First-principles data

Q: What does transition-state theory on r2SCAN+rVV10 (no better than guessing on published processes) give for the initial uptake of RuO4 after the inhibitor iodoethane (100 Pa; a full layer wherever it stays) on bare Ru(0001) vs. methylated a-SiO₂ as a SiOCH model (2.8 nm⁻² Si-CH₃, 1.4 nm⁻² OH) (partial pressure of the precursor: 10 Pa) (remark: this method missed its lab check on sticking probabilities; first steps on ideal surfaces, not a film's selectivity; one patch of a glass that a learned potential made; the slab may have a lower form; this approach missed its lab check on selectivity; uptake on Ru(0001) may be too high; uptake on SiOCH may be too low)?
A: The log10 of the uptake rate ratio of Ru(0001) to SiOCH at 150 °C is 13.2, the log10 of the uptake rate ratio of Ru(0001) to SiOCH at 250 °C is 11.5 and the log10 of the uptake rate ratio of Ru(0001) to SiOCH at 350 °C is 10.2.